First-principles data

## Li2SrO2 (space group P-3m1, #164)
B1WC results
calculated smallest direct gap: 5.774 eV

## Mg2Cd4TeSSe4 (space group C2/m), -0.75% biaxial strain in the (001) plane
DFT (r2SCAN) results
remark: doubtful: the gap is so narrow that the bands may be crossed or inverted
calculated band gap: 0.09 eV

## In8P5Sb3 (space group Pm, #6)
DFT-PBEsol results
formation energy: -0.11 eV/atom

## SrZn2AgGa (space group I4mm, #107)
r²SCAN+SOC results
density of states within about 0.2 eV of the Fermi level: 0.452 states/eV per atom

## AgPS (space group Pnma, #62), -2.4% biaxial strain in the (001) plane
hybrid DFT (HSE06) results
calculated band gap: 0.92 eV

## LiBaSrCuO4 (space group Pmmm)
HSEsol results
calculated band gap: 1.99 eV

## HfZrS3Se (space group Pm, #6), +2% uniaxial strain along [001]
DSH results
calculated band gap: 1.80 eV

## LuAlCO (space group R-3m, #166)
DFT (r2SCAN) results
volume: 12.7 Å³/atom